niobium nickel silicide Nb<sub>2</sub>NiSi<sub>2</sub> in C2/m by PBEsol+DMFT → computed bandgap energy 0.0 eV
Ag-Cu-In compound AgCu<sub>6</sub>In in P-6m2, neutral O<sub>i</sub> defect, 24-atom cell by r²SCAN → largest host-atom relaxation distance 0.210 angstrom
tantalum tin sulfide TaSnS<sub>4</sub> in C2/m, two-dimensional crystal, 5 layers by rev-vdW-DF2 (remark: doubtful) → work function φ 6.0 eV
La-Ir-Ag compound La<sub>2</sub>IrAg in R-3m, (10-10) face, 12.1 Å film by PBEsol (remark: doubtful: the cells may differ in a second way, such as a distortion that only some of them made, so their differences needn't come from the stated change) → work function φ 2.8 eV
Fe-Pt-Pd-Ni compound Fe<sub>2</sub>PtPdNi<sub>2</sub> in P4/mmm, (110) face, 5.6 Å film by HISS → magnetic moment per atom 1.5 Bohr magnetons per atom
gold (Au) in R-3m, (0001) face, 21.4 Å film by r²SCAN → E<sub>surf</sub> 0.9 J m-2 [experiment: Au (Fm-3m): mean surface energy = 1.39 J/m² (at melting point)]
ordered Ga<sub>0.75</sub>Al<sub>0.25</sub>As<sub>0.75</sub>Sb<sub>0.25</sub>(11-20) in R3m, 8.2 Å film by r²SCAN → VBM depth below vacuum 5.2 eV
Ti3FeIr2 in P4/mmm, (110) surface, 8.2 Å film by r²SCAN (remark: doubtful) → work function φ 4.3 eV
Ta-V-Ru compound Ta<sub>2</sub>VRu<sub>5</sub> in Pbam by HSE06 → computed bandgap energy 0.0 eV
Zr-Cu compound ZrCu<sub>3</sub> in P6<sub>3</sub>/mmc by r²SCAN → mean atomic volume 14 A^3/atom
Mn-Pd compound MnPd<sub>8</sub> in I4/mmm by SevenNet-0 (machine-learned potential) (remark: without LO-TO splitting) → highest-frequency Γ mode without LO–TO splitting 162 cm-1
silver fluoride (AgF) in P6<sub>3</sub>/mmc, (10-10) face, 7.9 Å film by LDA → DOS near E<sub>F</sub> (about ±0.2 eV) 0.217 states/eV per atom